First-principles data

According to DFT-PBE, KAuO2 (space group Cmcm, orthorhombic) has a formation enthalpy of -0.82 eV atom⁻¹.
According to DFT-r2SCAN, EuPdP (space group P6_3/mmc, hexagonal) has a formation enthalpy of -1.22 eV atom⁻¹.